We ran DD-RSH-CAM on Sr incorporated on the Sn sublattice (SrSn) in O4SnZn2 (P4122) (remark: this charge state isn't settled) and found that its Sr dopant offset from the lattice site at q = 0 is 0.14 Å.